Simulation summary

With r2SCAN+rVV10, we obtain for CmAt$_2$ (space group R3m) a calculated band-gap energy of 0.36 eV.
With hybrid DFT (HSE06), we obtain for LiTaO$_2$ (space group P6$_3$/mmc) a calculated band-gap energy of 2.71 eV.